formula	symmetry	system	theory	remark	result
gas-phase abstraction Al(CH3CH(CH3)O)(CH3)2 + O → Al(CH3CH(CH3)O)(CH2)(CH3) + OH	-	-	transition-state theory with Eckart tunneling on PW6B95-D3(BJ)//ωB97X-D3(BJ)	in ωB97M-V at 300 °C it's limited by collisions, so only an upper bound; overstated, as the saddle lies below the reactants; the pair may be trapped as a complex	log₁₀ of the second-order rate constant (cm³ molecule⁻¹ s⁻¹) in the infinite-pressure limit at 100 °C -9.2; log₁₀ of the second-order rate constant (cm³ molecule⁻¹ s⁻¹) in the infinite-pressure limit at 200 °C -9.2; log₁₀ of the second-order rate constant (cm³ molecule⁻¹ s⁻¹) in the infinite-pressure limit at 300 °C -9.1; log₁₀ of the second-order rate constant (cm³ molecule⁻¹ s⁻¹) in the infinite-pressure limit at 400 °C -9.1
amorphous oxide with a metal composition of In:Ga:Zn = 4:1:1	-	O atom (bonded to 3 In and 1 Ga; 3.37 Å from the defect) at an O vacancy (charge +2; the missing O was bonded to 3 In; nearest metals In at 2.3 Å, In at 2.4 Å, In at 2.8 Å, In at 3.6 Å and In at 3.6 Å)	r2SCAN	such values missed their lab check; a learned potential made the glass; includes a lasting rearrangement of the glass; the sign means little, as η is near 1	C_Q(¹⁷O) -3.79 MHz; EFG asymmetry parameter η 0.94
α-Al2O3	R-3c	complex of a Zn-for-Al substitution and a Zn-for-Al substitution, charge -1, spin 1/2, about C1 symmetry, nucleus: Zn with 6 O at 1.93 to 2.16 Å, part of the defect, 1.96 Å from the atom with the most spin	HSE06	HSE06, which gave the structure, may spread the hole too far; the isotropic part lacks core polarization	smallest-magnitude principal value of the ⁶⁷Zn hyperfine tensor -14.6 MHz; zinc-67 hyperfine interaction along the principal axis of intermediate coupling strength -34.6 MHz; ⁶⁷Zn A-tensor principal value (largest by magnitude) -36.0 MHz
acetic acid adsorbed on 4H-SiC(000-1), with one H on each top C atom	-	molecularly adsorbed at 1.02 per nm²	r2SCAN+rVV10	-	shortest adsorbate-surface O(ads)···H(surf) contact (non-bonded) 2.55 angstrom; largest change in C–H bond distance upon adsorption 0.003 angstrom; largest change in C–O bond distance upon adsorption 0.002 angstrom; largest change in O–H bond distance upon adsorption 0.001 angstrom
the aqueous cleavage of the Ga-N bond of GaCl2(H2O)-NH2 (a cluster model of GaN) by H3PO4	-	3 further explicit waters, etchant at 1 mol/L, a path on which the metal first binds the new group	ωB97M-V/C-PCM//B3LYP-D4	this method missed its lab check; the metal has fewer neighbors than in many solids, so may react far more easily than its film; the metal may hold too few waters; ωB97M-V's barriers on metals are below measured ones	ΔG‡(25 °C, largest rise from reactants or any earlier minimum) 48.3 kJ/mol; log10 of the Eyring rate constant per bond (s⁻¹) at 25 °C and 1 M etchant 4.3
C2 Si1 Ti3	P6_3/mmc	Au interstitial migration	r2SCAN	-	q_Bader(Au) at the transition state -1.77 e; μ(Au) at the transition state 0 μB; relaxation volume at the saddle point 17.0 Å^3; minimum Au-Si distance at the transition state 2.36 angstrom; minimum Au-Ti distance at the transition state 2.66 angstrom
isolated Sn atom dissolved in a-SiOC (9% C, no H)	-	in the +2 charge state, mean over the most stable site of each cell	r2SCAN	this method missed its lab check; the glass is a bond-switching model	distance between Sn and the closest atom 2.07 angstrom
reaction 2 MoF6(g) + 4 (CH3)3CNH2(g) → Mo2N(s) + 4 CH3C(CH2)CH3(g) + 3/2 N2(g) + 12 HF(g)	-	-	rev-vdW-DF2	this method missed its lab check, putting depositions too far uphill	ZPE-uncorrected reaction energy (electronic energies only) 7.88 eV; free energy of reaction, ΔGr, at 200 °C and a partial pressure of 1 bar for each gas -1.08 eV; free energy of reaction, ΔGr, at 300 °C and a partial pressure of 1 bar for each gas -2.76 eV; free energy of reaction, ΔGr, at 400 °C and a partial pressure of 1 bar for each gas -4.45 eV
a-SiO2 with F coverage of 4.1 nm⁻²	-	surface O atom (bonded to 2 Si, and to Hf of the adsorbate; 2.0 Å below the adsorbate-free surface's top heavy atom; one of 2 alike) beside intact adsorbed HfF4, adsorbed at an areal density of 0.69/nm²	r2SCAN on r2SCAN+rVV10 geometries	one small patch, and a learned potential made the glass; the surface is metastable, as it has a lower form	Bader effective charge of oxygen in the ground state -1.61 e; Bader charge of O with the core hole (hole charge included) -0.91 e; initial-state O 1s CLS range over like atoms (max − min) 0.14 eV
amorphous Ga-Zn-O with Ga:Zn = 2:1	-	Ga atom (bonded to 4 O; 3.78 Å from the defect) at interstitial H (charge -1; as H on metal; nearest metals Ga at 1.7 Å, Ga at 1.8 Å, Zn at 2.7 Å, Zn at 3.0 Å and Ga at 3.1 Å)	r2SCAN	such values missed their lab check; a learned potential made the glass; usually not the lowest form at this charge	⁷¹Ga C_Q -16.2 MHz; EFG asymmetry parameter η 0.77
N_O near the a-Al2O3/a-In3GaZn2O8 interface	-	6.9 Å deep in the a-In3GaZn2O8 layer measured from interface 1, bonded to 1 Ga, 1 In and 2 Zn	HSE06	one site in one model; a metastable level; the glass itself may hold the carrier; includes a wider rearrangement of the stack; not converged with the cell's size; its depth differs with its charge; this method missed its lab check; includes rebonding	ΔQ (+4/+3) 17.8 amu^½ Å
monoclinic HfO2	-	complex of a Lu-for-Hf substitution and Li in an interstitial position, charge +1, spin 1/2, about C1 symmetry, nucleus: Li with 5 O at 1.80 to 2.31 Å, 2 Hf at 2.48 to 2.75 Å and 1 Lu at 2.60 Å, part of the defect, 3.43 Å from the atom with the most spin	HSE06	-	⁷Li Fermi contact coupling A_iso -0.42 MHz; axial component b of the ⁷Li hyperfine tensor (A∥ = A_iso + 2b) 0.60 MHz; e²qQ/h for ⁷Li 0.29 MHz; EFG asymmetry parameter η 0.19; spin density integrated over the atom's Voronoi cell 0.000 electrons
atomic hydrogen occupying a subsurface interstice of aluminum/ruthenium-terminated RuAl(110)	-	8 H* per cell, areal density 10.5 nm⁻², weakest-binding one moved to its minimum-energy site 2.15–4.3 Å under the surface, other H* staying adsorbed	rev-vdW-DF2	-	lowest of the three vibrational frequencies of H (host atoms fixed) 1050 cm⁻¹; middle of the three vibrational frequencies of H (host atoms fixed) 1068 cm⁻¹; vibrational wavenumber of H in the frozen host (highest of its three modes) 1786 cm⁻¹
ALD cycle of NiCp(NO) then O2 depositing Ni thermally on Ni(111)	-	doses: 10 Pa for 2 s then 100 Pa for 10 s, with 5 s purges	a mean-field microkinetic model on r2SCAN+rVV10//rev-vdW-DF2 (worse than guessing on published processes)	this model missed its lab check; the growth of metal is probably false, as such processes give oxides; the model has no sink for the precursor's carbon, so any that stays limits growth; saturation is unsure, as dense layers rebuild the surface; self-limited growth	net growth per cycle (GPC) of Ni at 400 °C 4.4 atoms/nm²
Ru(acac)3 adsorbed on Ru(0001) precovered with 5.7 CO per nm²	-	1.59 nm² cell, acac: acetylacetonate	rev-vdW-DF2	this method missed its lab check on clean surfaces	E_ads (negative if bound) -3.05 eV; adsorption energy difference from the bare surface (positive if weaker) 0.10 eV
amorphous oxide with a metal composition of In:Ga:Zn = 10:1:1	-	O atom (bonded to 4 In; 3.19 Å from the defect) at an O vacancy (charge 0; the missing O was bonded to 4 In; nearest metals In at 1.4 Å, In at 2.1 Å, In at 2.2 Å, In at 2.5 Å and In at 3.8 Å)	LAK on r2SCAN geometries	such values missed their lab check; a learned potential made the glass; it may ionize in a larger cell	C_Q(¹⁷O) 1.56 MHz
reaction CoCp2(g) + 20/3 O3(g) → Co(s) + 10 CO2(g) + 5 H2(g)	-	-	ωB97M-V with measured sublimation enthalpies	this method missed its lab check	reaction enthalpy ΔH at T = 298 K -55.83 eV
Al3 Pt2	P-3m1	freestanding 1.9-nm-thick (10-10)-oriented thin film, 16-atomic-layer slab with two Al-terminated surfaces	PBEsol on rescaled r2SCAN geometries	this method missed its lab check on elements' work functions	work function Φ 3.92 eV
bare CoSi2(111), ending in a Si-Co-Si trilayer	-	ordered monolayer of the thiol C6H6S (R-SH → RS* + ½ H2, R = phenyl), 3.28 molecules per nm², 2 per cell	rev-vdW-DF2	-	average number of bonds anchoring the adsorbate to the surface 2 per molecule; average S–Si bond length (molecule–surface) 2.24 angstrom; average S–Co bond length (molecule–surface) 2.33 angstrom
beta-Ga2O3	-	complex of a Fe-for-Ga substitution and a Si-for-Ga substitution, charge +1, spin 5/2, on the Ga site with 4 O at a mean 1.84 Å and the Ga site with 6 O at a mean 2.00 Å, about Cs symmetry, nucleus: O with 2 Ga at 1.84 Å and 1 Fe at 1.96 Å, 1.96 Å from the atom with the most spin	HSE06	-	¹⁷O principal hyperfine coupling constant (smallest in magnitude) -12.8 MHz; oxygen-17 hyperfine interaction tensor eigenvalue with the middle absolute value -15.8 MHz; principal component of A(¹⁷O) with the largest absolute value -20.4 MHz; core-polarisation term of the isotropic ¹⁷O HFCC 2.85 MHz
Si(110) surface with all other sites capped by H	-	band of the Si-H stretch of SiH bonded to Ge and two Si (one mode per cell) at the reacting site after the step SiH3CH3(g) → SiH2CH3* + H* (at two bonded surface atoms (bare Ge and bare Ge)), cell area 1.3 nm²	rev-vdW-DF2	the product may have lower forms	average length of the bonds undergoing the stretching vibration 1.508 angstrom
the reaction MoCp(CO)2(NO)* + H* → Mo(CO)2(NO)* + CpH* on Mo(111)	-	-	harmonic transition-state theory on RPBE//rev-vdW-DF2	the saddle is only one stage's, and another may be higher; DFT didn't follow the whole path	log10(k_rev/s⁻¹) at 300 °C, per site at unit coverages 2.1
bixbyite In2O3	Ia-3	Si on O's site, charge +4, Si relaxed off the site, like an interstitial beside a vacancy, no free-carrier scattering	HSE06 (partly with r2SCAN force constants) + T-matrix and Boltzmann transport	the same calculation in r2SCAN missed its lab check on dopants that give free carriers; the defect's scattering is probably a little low	κL at room temperature with 1 × 10¹⁷ defects/cm³ 12.7 W/mK; lattice thermal conductivity at room temperature for a defect concentration of 1 × 10¹⁸ cm⁻³ 12.5 W/mK; 300 K lattice thermal conductivity at a defect density of 1E19 cm-3 10.8 W/mK; lattice thermal conductivity at room temperature for a defect concentration of 1 × 10²⁰ cm⁻³ 6.43 W/mK
aqueous cleavage of the Si-O bond of Si(OH)3-OAl(OH)3⁻ (a cluster model of a silicate of Al) by HF with H3O⁺	-	extra explicit H2O: 3, etchant: 1 mol/L, preassociated, mechanism: associative	r2SCAN-D4/SMD//B3LYP-D4	this method missed its lab check; the metal has fewer neighbors than in many solids, so may react far more easily than its film; the metal may hold too few waters; forms with a further bridge, which can be much lower, were left out	ΔG‡(25 °C, largest rise from reactants or any earlier minimum) 44.2 kJ/mol; log10(k_Eyring/s⁻¹) per bond at 25 °C with 1 mol/L pre-associated etchant 5.1
diamond-cubic Ge	Fd-3m	Al on Ge's site next to N on Ge's site, at the measured lattice, charge -2, Cs symmetry, local vibrational mode: the 3rd highest of 5	r2SCAN	the cell may be too small	KE(defect Al)/KE(mode) 0.60; mode KE fraction on one Ge at 1.92 Å from defect N (higher of 2 values) 0.10; squared amplitude of the normalised mass-weighted eigenvector on a Ge atom 1.92 Å from the defect N, smaller of 2 such values 0.10; KE(defect N)/KE(mode) 0.09; mode KE fraction on one Ge at 2.55 Å from defect Al (higher of 2 values) 0.04; squared amplitude of the normalised mass-weighted eigenvector on a Ge atom 2.55 Å from the defect Al, smaller of 2 such values 0.04
the reaction SiH3N(CH3)2* → N(CH3)2* + SiH3* on Ni/Si-terminated NiSi(111) precovered with 1.9 (EtCp) per nm²	-	1.54 nm² cell	harmonic transition-state theory on RPBE//rev-vdW-DF2	may be too fast, as any rise to the separated fragments isn't counted; the reactant is unbound in this method, so this means little	log10 of the forward rate constant in s⁻¹ at 200 °C 10.3; log10 of the forward rate constant in s⁻¹ at 300 °C 10.7; log10 of the forward rate constant in s⁻¹ at 400 °C 10.9
N1 V2	P-31m	vacancy-mediated Ge diffusion, on the V sublattice, in a pair with one V vacancy	PBEsol on r2SCAN geometries	the same calculation in r2SCAN missed its lab check	diffusion activation energy at constant vacancy concentration 2.37 eV
pristine AlN(10-10)	-	surface Al atom (bonded to 3 N, and to Ru of the adsorbate; 0.3 Å above the adsorbate-free surface's top heavy atom) beside intact adsorbed Ru(EtCp)2, adsorbed at an areal density of 0.59/nm²	r2SCAN ΔSCF on r2SCAN+rVV10 geometries	its lab check passed, but had no case like this; partly dissociated, with a bond stretched by over 18%	aluminum 2p3/2 core-electron binding energy shift (ΔCEBE) from the same level in the substrate 0.17 eV; Al 2p3/2 initial-state shift vs. the substrate line 0.57 eV; relaxation contribution to the Al 2p3/2 chemical shift with respect to the substrate peak -0.40 eV
C1 N4 Si2	Aea2	vanadium-for-Si substitution	r2SCAN	-	distance between V and its nearest neighbor N in the -2 charge state 2.01 angstrom; off-center distance of the V dopant, charge state -2 0.39 angstrom
monoclinic ZrO2	-	complex of a Ge-for-Zr substitution and an O vacancy, charge -1, spin 1/2, on the O site with 3 Zr at a mean 2.09 Å, about C1 symmetry, nucleus: O with 3 Zr at 2.07 to 2.16 Å, 2.93 Å from the atom with the most spin	DD-PBE0 on HSE06 geometries	-	Fermi contact hyperfine coupling a_iso of ¹⁷O -14.2 MHz; ¹⁷O dipolar hyperfine coupling T (A∥ = a_iso + 2T) -2.09 MHz; e²qQ/h for ¹⁷O 0.85 MHz; spin density integrated over the atom's Voronoi cell 0.024 electrons
CuAu-type InGaAs2	-	Hg-for-Ga substitution, In and Ga in alternate (001) planes (the real alloy is mostly random), charge -1, atom: In with 4 As at 2.59 to 2.64 Å, 4.2 Å from the defect	r2SCAN	-	ground-state partial charge on indium from Bader analysis 0.70 e; Δq_Bader(In) relative to the pristine bulk -0.01 e
amorphous InGaZnO4 with 6.9 OH/nm²	-	band of the O-H stretch of weakly hydrogen-bonded OH bonded to two Zn (one mode per cell) at the reacting site after the step O-H* + TiCl4 → O-TiCl3* + HCl, cell area 1.2 nm²	PBEsol	not checked against measurements; one small patch, and a learned potential made the glass; the product may have lower forms	IR intensity per cell with the field normal to the surface 30 km/mol